{"compound": "trigonal SrAl2Si2", "space_group": "P-3m1", "system": "(10-11) slab, thickness t = 13.0 Å", "method": "SevenNet-l3i5 (machine-learned potential)", "surface energy [J/m²]": 0.6}
{"compound": "rhombohedral ScInO3", "space_group": "R-3", "system": "(0001) slab, thickness t = 14.4 Å", "method": "MACE-MPA-0+D3(BJ) (machine-learned potential)", "surface energy [J/m²]": 1.7}
{"compound": "rock-salt ScBi", "space_group": "Fm-3m", "system": "(001) surface, 5.9 Å film", "method": "PET-OMat-S (machine-learned potential)", "surface energy [J/m²]": 0.4}
{"compound": "MoN", "space_group": "P63/mmc", "system": "(11-20) surface, 7.2 Å film", "method": "GGA-PBEsol", "remark": "doubtful: it includes the strain energy of another functional's geometry", "surface energy [J/m²]": 2.8}